{"formula": "Mo2C", "sg": "Pbcn", "case": "Sb on Mo's site", "xc": "PBEsol on r²SCAN geometries", "remark": "not checked against measurements", "solution energy of Sb relative to bulk Sb and bulk Mo [eV]": 3.92}
{"formula": "tungsten carbide (WC)", "sg": "P-6m2, hexagonal", "case": "V_C–S complex, S next to 6 W and 8 C, including the vacancy's formation, S taken from S2 gas, removed C referred to the pure element", "xc": "r2SCAN meta-GGA", "remark": "not checked against measurements", "E_sol (no ZPE) [eV]": 0.22, "E_sol (with ZPE) [eV]": 0.28}
{"formula": "TaN", "sg": "P-62m", "case": "In on N's site, rich limits set by the pure elements or spontaneous vacancies, ignoring other compounds", "xc": "r2SCAN meta-GGA", "remark": "not checked against measurements; may not be converged with the cell's size", "solution energy of In under Ta-rich conditions, relative to bulk In [eV]": 9.44, "solution energy of In under N-rich conditions, relative to bulk In [eV]": 12.14}
{"formula": "excess Ni atom dissolved in porous OSG (SiCOH) at two methyl groups per three Si", "case": "charge -1, Fermi level at mid-gap, mean over cells' lowest sites", "xc": "HSE06 on r²SCAN geometries", "remark": "not checked against measurements; the glass is a bond-switching model", "solution energy referenced to the isolated Ni atom [eV]": 1.20}
{"formula": "titanium disilicide (TiSi2)", "sg": "Fddd, orthorhombic", "case": "Os_Si, rich limits set by the pure elements or spontaneous vacancies, ignoring other compounds", "xc": "RPBE on r²SCAN geometries", "remark": "not checked against measurements", "solution energy of Os under Ti-rich conditions, relative to bulk Os [eV]": 0.71, "solution energy of Os under Si-rich conditions, relative to bulk Os [eV]": 1.48}
{"formula": "trimolybdenum silicide (Mo3Si)", "sg": "Pm-3n, cubic", "case": "Ga_Mo", "xc": "r2SCAN meta-GGA", "remark": "not checked against measurements", "solution energy of Ga relative to bulk Ga and bulk Mo [eV]": 1.80}